DFT results

hexagonal Ti<sub>2</sub>AlN in P6<sub>3</sub>/mmc, Cl interstitial, most stable site, Cl next to 2 Ti and 3 Al; DFT-r2SCAN; vibrational energy ħω of Cl in the fixed host (lowest of three modes) 32 meV; vibrational energy ħω of Cl in the fixed host (middle of three modes) 32 meV; vibrational energy ħω of Cl in the fixed host (highest of three modes) 50 meV